Computed values

| Crystal | Space group | Theory | Remark | ΔEf [eV/atom] |
|---|---|---|---|---|
| Rb2TaSBr5 | I4mm | DFT (PBEsol) | - | -1.43 |
| Pt3CuSi6 | R-3m | BEEF-vdW | - | -0.26 |
| In2CN2O2 | P6_3/mmc | SCAN | - | -0.86 |
| Cd3CaO4 | Cmmm | DFT-LDA | doubtful: it includes the strain energy of another functional's geometry | -1.77 |
| Co3Mn | P-6m2 | DFT (PBEsol) | doubtful | 0.01 |
| MgAl2Te4 | Ama2 | DFT (PBEsol) | - | -0.49 |
| BaSr4Ca4 | I4/mmm | DFT (PBEsol) | - | 0.02 |
| BaPtZnGa2 | I-4m2 | vdW-DF2 | - | -0.60 |
| C12H8AuN5O3 | C2 | r²SCAN+D3(BJ) | - | 0.01 |
| CoCu3Al2 | P4mm | DFT (PBEsol) | - | -0.21 |
| Ca2LaPt2PdPb3 | Amm2 | r2SCAN meta-GGA | - | -0.84 |
| Sc4CoZnAlGa | R3m | rev-vdW-DF2 | doubtful: it includes the strain energy of another functional's geometry | -0.47 |